Calculated properties

Task: estimate the harmonic transition-state theory on optB88-vdW//rev-vdW-DF2 result for the surface step SiCl4* → SiCl3* + Cl* on the Ni termination of δ-Ni2Si(100) (cell axes b < a < c) covered beforehand with 5.7 CO per nm² (1.05 nm² cell) (remark: the same calculation in rev-vdW-DF2 missed its lab check on clean surfaces' barriers; the layer rearranges into a higher form than its reference, and a lower one may exist; may be too fast, as any rise to the separated fragments isn't counted).
Answer: log10 of the forward rate constant in s⁻¹ (200 °C) 4.6, log10 of the forward rate constant in s⁻¹ (300 °C) 5.8 and log10 of the forward rate constant in s⁻¹ (400 °C) 6.7

Q: What does harmonic transition-state theory on RPBE//rev-vdW-DF2 give for the reaction CH3OH* → CH3* + OH* on Ru(0001) precovered with 11.8 F per nm² (1.02 nm² cell)?
A: The log10 of the forward rate constant in s⁻¹ (200 °C) is -15.7, the log10 of the forward rate constant in s⁻¹ (300 °C) is -10.7, the log10 of the forward rate constant in s⁻¹ (400 °C) is -7.2, the log10 of the backward rate constant in s⁻¹ (300 °C, per site at unit coverages) is 2.6 and the log10 of the reaction probability per collision from the gas (300 °C, if the layer doesn't block it) is -23.7.

Task: estimate the harmonic transition-state theory on r2SCAN+rVV10//rev-vdW-DF2 result for the reaction HI* → H* + I* on Al/Ir-terminated IrAl(110) precovered with 4.9 I per nm² (1.02 nm² cell) (remark: the same calculation in rev-vdW-DF2 missed its lab check on clean surfaces' barriers).
Answer: log10 of the forward rate constant in s⁻¹ (200 °C) 11.4, log10 of the forward rate constant in s⁻¹ (300 °C) 11.7, log10 of the forward rate constant in s⁻¹ (400 °C) 11.9 and log10 of the backward rate constant in s⁻¹ (300 °C, per site at unit coverages) 3.3

Task: estimate the harmonic transition-state theory on RPBE//rev-vdW-DF2 result for the reaction Ru(CO)4* → Ru(CO)3* + CO* on Ru/Si-terminated CsCl-type RuSi(110) precovered with 3.1 N(CH3)2 per nm² (0.97 nm² cell) (remark: the surface itself rearranges; may be too fast, as any rise to the separated fragments isn't counted).
Answer: log10 of the forward rate constant in s⁻¹ (200 °C) 3.0, log10 of the forward rate constant in s⁻¹ (300 °C) 4.6, log10 of the forward rate constant in s⁻¹ (400 °C) 5.7 and log10 of the reaction probability per collision from the gas (300 °C, if the layer doesn't block it) -4.7